Calculations on a Lu_Hf-Zr_Hf pair in monoclinic HfO2 (charge 0, spin 1/2, about C1 symmetry, nucleus: O with 3 Hf at 2.04 to 2.17 Å, 2.7 Å from the atom with the most spin) with DFT-HSE06 yield an integrated p spin density inside the atomic PAW sphere of 0.064 electrons.